DFT results

At the SCAN+rVV10 level, Cd3MgS3Te [P3m1] (remark: doubtful: it includes the strain energy of another functional's geometry) shows a formation energy from the elements of -0.88 eV atom⁻¹. According to r²SCAN, AgTlGeF6 [P312] (-1.5% biaxial strain in the (0001) plane) has a strain-induced change in total energy of 1.683 meV per atom and an avg. in-plane stress (+ = tension) of -0.991 GPa. At the PBEsol level, Cs2Ca2AsBi [P4mm] shows a C33 of 28.73 GPa, a C44 of 6.04 GPa, a Poisson's ratio (Voigt–Reuss–Hill average) of 0.271, a longitudinal wave velocity of the polycrystalline aggregate of 2.689 km s⁻¹, a shear sound speed (polycrystalline) of 1.508 km s⁻¹ and an elastic-constant Debye temperature TD of 146.4 K. According to r²SCAN, W2Mo4C5Si [P3m1] has a formation energy from the elements of -0.15 eV atom⁻¹. At the EV93 level, ordered CsBeBr2.5Cl0.5 [Cm] shows an electron effective mass of 0.41 m_0. According to PET-OMat-S (machine-learned potential), Ti2InC [P63/mmc] (-1.5% uniaxial strain along [0001]) has a lowest optical-branch frequency at the BZ center (negative for an imaginary mode) of 66.93 cm⁻¹. At the r²SCAN level, CoGa2Se4 [I-42m] (on the lattice of MnGa2Se4) shows a theoretical band gap of 1.22 eV. According to r²SCAN, RbCl2F [P4/mmm] has a formation energy from the elements of -1.54 eV atom⁻¹.